When a vacancy–carbon defect pair (V_O–C_O) in m-HfO2 (O sites: CN = 4 to Hf, d_avg = 2.20 Å, and CN = 4 to Hf, d_avg = 2.20 Å, M = 1 μB (q = -1), 0 μB (q = -2), metastable at q = -1) is calculated with HISS, the ΔQ (-1/-2) is 2.79 amu^½ Å and the ΔR_max between charge states -1 and -2 is 0.10 Å.